First-principles data

HSE06 predicts that AgGa(IO3)4 (space group P-1) has a calculated bandgap energy of 4.27 eV.
r2SCAN+rVV10 gives triclinic C11H14N4O9Zn (space group P-1, #2) a calculated bandgap energy of 2.88 eV.
HSE06 predicts that La2CuHfS5 (space group Cmc21) has a calculated bandgap energy of 0.00 eV.
HSE06 predicts that monoclinic InUBr5 (space group C2/c, #15) has a calculated bandgap energy of 2.63 eV.
HSE06 predicts that orthorhombic CoMn2O6 (space group Cmce, #64) has a calculated bandgap energy of 2.60 eV.
HSE06 gives monoclinic RbPdThS3 (space group P21/m, #11) a calculated bandgap energy of 0.00 eV.
HSE06 gives monoclinic Y6Ge2Te3Se (space group C2/m, #12) a calculated bandgap energy of 0.00 eV.
r2SCAN gives Zr3TaFe8 (space group R3m) a calculated bandgap energy of 0.00 eV.
r2SCAN gives KTP-type potassium germanyl phosphate a calculated bandgap energy of 4.42 eV.
HSE06 gives LiCrBO3 (space group P-1) a calculated bandgap energy of 3.68 eV.
HSE06 predicts that orthorhombic FeZnGe (space group Pmmm, #47) has a calculated bandgap energy of 0.00 eV.
r2SCAN+rVV10 predicts that monoclinic BaPtSb2 (space group P2/m, #10) has a calculated bandgap energy of 0.00 eV.